1. La3Os (space group Pnma), structure optimized with r2SCAN, axes chosen so that b > a > c: r2SCAN areal ballistic conductance for transport normal to the (111) plane 0.222 ×10¹⁵ S/m²